Calculated properties

CsNa7S20 in Pm; HSE06; E_f -0.55 eV per atom
PrZrCl7 in P21/c; r2SCAN+rVV10; atomic volume 29.9 Å³ per atom
LaHfSbO5 in P21/c; r2SCAN+rVV10; computed min. direct gap 1.45 eV
samarium scandium sulfide (SmScS2) in R-3m; r2SCAN; atomic volume 20.1 Å³ per atom
pyrite-type SiN2; a fit to the RPA's screening (on r2SCAN's bands); inverse screening length 1.60 Å⁻¹
Cu17Sn16 intermetallic in P-6m2; r2SCAN; mass density 8.18 g/cm3; atomization energy per atom 3.57 eV per atom; Fermi-level density of states 0.297 per eV per atom
titanium manganese hydride (TiMnH) in P4/nmm, double counting: fixed, bands: r2scan, kelvin: 600; r2SCAN+DMFT at 600 K with a fixed double counting, paramagnetic; gap in the paramagnetic DMFT spectral function 0.0 eV; maximum persistent local moment μ_loc (one Cartesian component, paramagnetic DMFT) 0.87 μ_B; largest single-axis instantaneous local moment from dynamical mean-field theory 2.30 μ_B
CuIn2Si2N5 in Aea2; r2SCAN; net magnetization 0.00 μB/atom
CaCO3 in Cmcm; an optimally tuned hybrid (PBE-based); computed Eg^dir − Eg (optimally tuned hybrid) 0.36 eV; SR exact-exchange weight from optimal tuning 37.1 %; Wannier spread Ω of the orbital used for tuning 1.45 Å²
scandium titanium nitride (Sc2TiN3) in I4/mmm; linear response in r2SCAN; r2SCAN electron-phonon coupling strength 0.44
strontium magnesium indium oxide (SrMgIn2O5) in P21/m; r2SCAN; atomic volume 13.3 Å³ per atom
magnesium cobalt sulfide (MgCoS2) in P21/m; r2SCAN+rVV10; E_f -1.01 eV per atom